Simulation summary

Calculations on SnAg3La4 in #139 with r²SCAN yield a lattice parameter a of 5.453 Å, a lattice parameter c of 15.47 Å, a density ρ of 7.205 g/cm3, a ⟨d_NN⟩ of 3.307 Å and a minimum nearest-neighbour distance of 3.289 Å. With HISS+SOC, we obtain for the (001) face of rock-salt strontium polonide (16.9 Å thick film) an electron affinity of 2.35 eV. Calculations on the (010) face of SnPb4S3Se2 in #8 (8.4 Å thick film) with r2SCAN+rVV10 yield an ionization potential (IP) of 4.70 eV. Calculations on a Ca-on-Ba substitution (Ca(Ba)) in Ga4Ba in #139 (1/5 substitution) with r²SCAN yield a density of states N(E) averaged over approximately E_F ± 0.4 eV of 0.237 states/eV per atom. Calculations on neutral H at an interstitial site (H(i)) in FeLa2NaO6 in #148 (supercell of 30 atoms) with GGA-PBEsol yield a cell spin magnetic moment of 8 μ_B and a maximum spin magnetic moment on a single atom of 2.087 μ_B. With HSE, we obtain for the (100) face of PtCs2F4Cl2 in #139 (10.4 Å thick film) an electron affinity of 4.08 eV. Calculations on Cd2Mg2SeTe3 in #6 with HSE yield a calculated electronic band gap of 2.18 eV. Calculations on the (100) surface of Rh3BSn in I4/mcm (5.7 Å film) with GGA-PBEsol yield a work function Φ of 4.39 eV. With r²SCAN, we obtain for Sn4In3TlTi4 in #8 a mean atomic volume of 21.0 Å³ per atom. With HSE, we obtain for a neutral O vacancy (site 3 of 3) in Sr3IrO6 in P21/c (40-atom cell) (remark: not the ground state; doubtful) a calculated largest gap near E_F of 0.344 eV. Calculations on the (100) face of Ni2Co7Ir in #12 (12.5 Å thick film) with HSE (remark: doubtful: it includes the strain energy of another functional's geometry) yield a γ_surf of 2.13 J/m2. Calculations on the (11-20) face of dipotassium ditelluride in #194 (8.3 Å thick film) with HSE yield an ionization potential (IP) of 4.30 eV. With GGA-PBEsol, we obtain for a neutral Zn-site vacancy (V(Zn)) (site 1 of 2) in ZnCd2MgO4 in #8 (supercell of 32 atoms) a cell spin magnetic moment of 1.901 μ_B and a maximum spin magnetic moment on a single atom of 0.484 μ_B. Calculations on Ta5NbIn2 in I4/mmm with optB88-vdW yield a density of states N(E) averaged over approximately E_F ± 0.4 eV of 0.591 states/eV per atom and a ΔH_mix relative to Ta3In (P4/mmm) and Nb3In (P4/mmm) of 8.394 meV atom⁻¹. Calculations on ZrCa2O4 in #55 with DFT-LDA yield a m_h* (harmonic average over directions) of 1.628 m_0. Calculations on neutral antisite As on the In sublattice (As(In)) (site 4 of 5) in AlIn5As6 in #5 (36-atom host supercell, chemical potentials taken from the elemental phases) with PET-OMat-S+D3(BJ) (machine-learned potential) yield a defect formation energy of 1.47 eV.